First-principles data

| crystal | space group | system | measured | functional | remark | result |
|---|---|---|---|---|---|---|
| ordered Na2.5Li0.5As | C2/m, no. 12 | - | - | GGA-PBEsol | - | unit cell dimension a 8.700 angstrom; cell length b 5.025 angstrom; unit-cell parameter c 9.103 angstrom; density 2.393 g/cm³; average nearest-neighbor distance ⟨dNN⟩ 2.789 angstrom; mean interatomic distance between lithium and its 2 nearest neighbouring atoms 2.426 angstrom |
| La4Bi3Te | I4/mmm, no. 139 | - | - | r²SCAN | - | unit cell dimension a 6.618 angstrom; unit-cell parameter c 13.24 angstrom |
| rock-salt NbC | Fm-3m | Ru substituting for Nb, 1 in 16 | - | r²SCAN | - | unit cell dimension a 4.472 angstrom; mean dopant–neighbour distance over the 6 closest atoms 2.233 angstrom; change in cell volume per atom -0.636 % |
| Ca2Pd4SnSi3 | P-4m2, no. 115 | As_Sn defect, 1 in 4 | - | r²SCAN | - | unit cell dimension a 4.234 angstrom; unit-cell parameter c 10.28 angstrom; mean dopant–neighbour distance over the 4 closest atoms 2.530 angstrom; change in cell volume per atom -0.699 % |
| ZrS | P4/nmm, no. 129 | Lu_Zr defect, 1 in 16 | - | r²SCAN | - | unit cell dimension a 3.613 angstrom; unit-cell parameter c 5.538 angstrom; mean dopant–neighbour distance over the 6 closest atoms 2.670 angstrom; change in cell volume per atom 0.476 % |
| rock-salt CeO | - | - | a = 5.089 Å (rock salt, phase prepared at high pressure), density 7.9 g/cm³ | r²SCAN | - | unit cell dimension a 4.968 angstrom; density 8.455 g/cm³; average nearest-neighbor distance ⟨dNN⟩ 2.484 angstrom; minimum interatomic distance 2.484 angstrom |
| FeIr3 | Pm-3m | Pt substituting for Ir, 4.17% Pt | - | GGA-PBEsol | doubtful | unit cell dimension a 3.771 angstrom; mean dopant–neighbour distance over the 12 closest atoms 2.685 angstrom; change in cell volume per atom 2.019 % |
| SnGe11 | R3, no. 146 | In_Sn defect, 1 in 4 | - | r²SCAN | - | unit cell dimension a 7.007 angstrom; unit-cell parameter c 20.10 angstrom; mean dopant–neighbour distance over the 4 closest atoms 2.584 angstrom; change in cell volume per atom -0.116 % |
| monoclinic ZrO2 | - | Na_Zr defect, 1 in 8 | - | HSE | - | unit cell dimension a 5.264 angstrom; cell length b 5.193 angstrom; unit-cell parameter c 5.328 angstrom; mean dopant–neighbour distance over the 7 closest atoms 2.309 angstrom; change in cell volume per atom 1.938 % |
| SiO2 | I-42d, no. 122 | Bi_Si defect, 1 in 16 | - | r²SCAN | - | unit cell dimension a 4.995 angstrom; unit-cell parameter c 7.387 angstrom; mean dopant–neighbour distance over the 4 closest atoms 2.096 angstrom; change in cell volume per atom 2.889 % |
| BaPdGeSi2 | I4mm | Pb substituting for Ge, 1 in 5 | - | r²SCAN | - | unit cell dimension a 4.499 angstrom; unit-cell parameter c 10.47 angstrom; mean dopant–neighbour distance over the 5 closest atoms 2.902 angstrom; change in cell volume per atom 2.600 % |
| TaRuFeAl | F-43m, no. 216 | Mn_Fe defect, 1 in 8 | - | r²SCAN | - | unit cell dimension a 6.028 angstrom; mean dopant–neighbour distance over the 8 closest atoms 2.610 angstrom; change in cell volume per atom 0.231 % |
| Y4BiAs2Se | P2/m, no. 10 | - | - | r²SCAN | - | unit cell dimension a 7.253 angstrom; cell length b 4.188 angstrom; unit-cell parameter c 7.309 angstrom |
| LaY2Ga6 | P-31m, no. 162 | Ge_Ga defect, 1 in 18 | - | r²SCAN | - | unit cell dimension a 7.297 angstrom; unit-cell parameter c 4.258 angstrom; mean dopant–neighbour distance over the 3 closest atoms 2.466 angstrom; change in cell volume per atom -0.275 % |
| Ti4Mo4C3N5 | P3m1, no. 156 | - | - | r²SCAN | - | unit cell dimension a 2.925 angstrom; unit-cell parameter c 21.82 angstrom |
| YInGeS4 | P21, no. 4 | - | - | HSE | - | unit cell dimension a 6.510 angstrom; cell length b 6.698 angstrom; unit-cell parameter c 8.710 angstrom |
| WFePt2 | P4/mmm, no. 123 | - | - | r²SCAN | - | unit cell dimension a 2.732 angstrom; unit-cell parameter c 7.827 angstrom; density 17.90 g/cm³; average nearest-neighbor distance ⟨dNN⟩ 2.725 angstrom; minimum interatomic distance 2.723 angstrom |
| D024 TiPd3 | P63/mmc, no. 194 | - | a = 5.49, c = 8.98 Å (DO24) | r²SCAN | - | unit cell dimension a 5.506 angstrom; unit-cell parameter c 8.990 angstrom |
| Mo2C | P-31m, no. 162 | O_C defect (site 2 of 2), 1 in 9 | - | r²SCAN | - | unit cell dimension a 5.220 angstrom; unit-cell parameter c 4.756 angstrom; mean dopant–neighbour distance over the 6 closest atoms 2.156 angstrom; change in cell volume per atom 0.228 % |
| Ge4C | C2/m, no. 12 | - | - | GGA-PBEsol | - | unit cell dimension a 19.18 angstrom; cell length b 3.672 angstrom; unit-cell parameter c 5.282 angstrom; density 5.605 g/cm³; average nearest-neighbor distance ⟨dNN⟩ 2.103 angstrom; β (conventional cell) 105.5 degrees |
| WAl12 | Im-3, no. 204 | Pb_W defect, 1 in 4 | - | r²SCAN | - | unit cell dimension a 7.600 angstrom; mean dopant–neighbour distance over the 12 closest atoms 2.965 angstrom; change in cell volume per atom 2.444 % |
| PdAu3Ag5Sn3 | P3m1, no. 156 | In_Pd defect, 1 in 4 | - | r²SCAN | - | unit cell dimension a 3.077 angstrom; unit-cell parameter c 28.38 angstrom; mean dopant–neighbour distance over the 12 closest atoms 3.032 angstrom; change in cell volume per atom 0.585 % |
| TiCo2P2 | P-3m1, no. 164 | - | - | r²SCAN | - | unit cell dimension a 3.593 angstrom; unit-cell parameter c 5.732 angstrom; density 5.900 g/cm³; average nearest-neighbor distance ⟨dNN⟩ 2.231 angstrom; minimum interatomic distance 2.151 angstrom |
| HfZrMoN3 | P63mc | O substituting for N (next to 3 Hf and 3 Mo), 1 in 24 | - | r²SCAN | - | unit cell dimension a 3.071 angstrom; unit-cell parameter c 16.54 angstrom; mean dopant–neighbour distance over the 6 closest atoms 2.376 angstrom; change in cell volume per atom 0.824 % |